DFT results

crystal	space group	case	experimental value	functional	remark	result
Ge5 Si7	P3m1	(10-10) plane strained biaxially by -1.5%	-	GFN1-xTB (tight binding)	doubtful: so small a gap may close between the k-points	theoretical VBM–CBM gap 0.03 eV
AlPO4	P63mc	-1.2% biaxial strain in the (0001) plane	-	GGA-PBE	-	E_strained − E_unstrained 3.684 meV atom⁻¹; average in-plane stress (tensile positive) -2.556 GPa
Bi3 Ga5 P2	Imm2	-	-	GGA-PBE	-	V/N 27.8 A^3/atom
B1 In1 N2	P3m1	-	-	GW (G0W0@PBE)	-	theoretical minimum direct energy gap 1.563 eV
Cd1 F3 Li1	Pm-3m	-	-	r²SCAN	-	theoretical VBM–CBM gap 3.14 eV
Ni3 Pd1	Pmmn	FM state	-	rVV10	-	DOS near E_F (about ±0.2 eV) 2.046 states/eV per atom; spin polarization near E_F -82.24 %; maximum spin magnetic moment on a single atom 0.701 μ_B
InS (indium monosulfide)	-	2D sheet, uniaxial ε = +4.5% along the shortest lattice translation	-	WC	-	E_strained − E_unstrained 10.39 meV atom⁻¹; 2D uniaxial stress σ (positive in tension) 2.203 N/m
ZrS2	-	sheet	-	DFT-LDA	-	electron affinity χ 5.54 eV
YSc2GaN4	I4/mmm	-	-	GGA-PBEsol	-	lowest q = 0 optical phonon frequency ν_opt (minus sign if imaginary) -153.7 cm^-1
Mg₂TiO₄ (magnesium orthotitanate)	Fd-3m	in the Mg₂SiO₄ lattice	unstrained Mg2TiO4 (Fd-3m): static permittivity 16 (ceramic)	GGA-PBEsol	-	static k value 8.2
wurtzite magnesium sulfide	P6₃mc	-	-	DFT-LDA	-	average electron effective mass 0.25 m_e
Hf1 Re3 V1 Zr1	P6₃mc	(0001) plane strained biaxially by +3%	-	GGA-PBE	-	DOS near E_F (about ±0.4 eV) 0.784 states/eV per atom; E_strained − E_unstrained 35.67 meV atom⁻¹; average in-plane stress (tensile positive) 10.73 GPa
Mg2 S3 Se1 Zn2	P3m1	(10-10) plane strained biaxially by +1.6%	-	revPBE+SOC	-	average electron effective mass 0.21 m_e
SnO2	C2221	-	SnO2 (tetragonal, P42/mnm): band gap 3.6 eV	GGA-PBEsol	-	theoretical VBM–CBM gap 2.14 eV
WMoO6	Amm2	-	-	GGA-PBE	-	V/N 14.5 A^3/atom
F10 Fe1 Mn1 Zn2	P2₁/c	-	-	PBE+U	-	theoretical E_g sampled on the k-grid (possibly larger than the full-zone gap, set to 0 when less than 0.1 eV) 2.29 eV